[rev-vdW-DF2] O-precovered Rh(211) (7.5 O per nm²) with adsorbed RhCl(CO)2, 1.07 nm² cell (remark: the layer rearranges into a higher form than its reference, and a lower one may exist): net QTAIM charge on the adsorbate = -0.13 e, work function shift upon adsorption = 0.62 eV, highest-frequency harmonic mode of the adsorbate = 1868 1/cm
[rev-vdW-DF2] Al(CH3) adsorbed on Al/Rh-terminated RhAl(110) precovered with 6.9 Al(CH3) per nm², 1.01 nm² cell: net QTAIM charge on the adsorbate = 1.07 e, work function shift upon adsorption = -0.04 eV, highest-frequency harmonic mode of the adsorbate = 3025 1/cm
[rev-vdW-DF2] CHOH on MeCp-covered Ru(0001) (MeCp coverage 1.9 nm⁻²), 1.59 nm² cell (remark: an adsorbed state may be short-lived): net QTAIM charge on the adsorbate = -0.48 e, work function shift upon adsorption = -0.09 eV, highest-frequency harmonic mode of the adsorbate = 3480 1/cm
[r²SCAN+rVV10] CH4 adsorbed on bare tetragonal W2N(001), of the β-Mo2N type, coverage 0.68 per nm², intact (remark: the surface is metastable, as it has a lower form): net atoms-in-molecules (Bader) charge on the adsorbate = -0.02 e, Δφ upon adsorption = -0.22 eV
[rev-vdW-DF2] CH3CH(CH3)OH adsorbed on Ir(111) precovered with 1.9 (EtCp) per nm², 1.61 nm² cell: net QTAIM charge on the adsorbate = 0.01 e, work function shift upon adsorption = -0.10 eV, highest-frequency harmonic mode of the adsorbate = 3345 1/cm
[rev-vdW-DF2] Co(CO)4/CoSi2(111) (Si termination, CH3 precoverage 5.4 nm⁻²), 1.12 nm² cell (remark: the surface itself rearranges): net QTAIM charge on the adsorbate = -1.00 e, work function shift upon adsorption = 0.38 eV, highest-frequency harmonic mode of the adsorbate = 2032 1/cm